Calculated properties

Calculations on a C atom (bonded to 3 H and C; one of 2 alike) of intact adsorbed AlMe2(OiPr) on OH-terminated m-ZrO2(-111) (4.5 bridging OH nm⁻²) (θ = 0.75 nm⁻²) with HSE06 ΔSCF on r²SCAN+rVV10 geometries (remark: not checked against measurements; a bond of the surface opens) yield a chemical shift of the C 1s binding energy against C with 3 H and one C as neighbours in the free AlMe2(OiPr) molecule of -1.00 eV.

With transition-state theory with Eckart tunneling on PW6B95-D3(BJ)//ωB97X-D3(BJ), we obtain for the gas-phase oxidative addition Ru(cod)(CO)2 + CH3CH2I → Ru(C2H5)(cod)I(CO)2 (cod: 1,5-cyclooctadiene) (remark: the same calculation in ωB97M-V missed its lab check on rates; may be far slower at low pressure; backside and radical paths weren't searched) a decadic logarithm of the reaction rate constant in cm³ per molecule per second at 100 °C in the high-pressure limit of -24.6, a decadic logarithm of the reaction rate constant in cm³ per molecule per second at 200 °C in the high-pressure limit of -22.9, a decadic logarithm of the reaction rate constant in cm³ per molecule per second at 300 °C in the high-pressure limit of -21.7 and a decadic logarithm of the reaction rate constant in cm³ per molecule per second at 400 °C in the high-pressure limit of -20.8.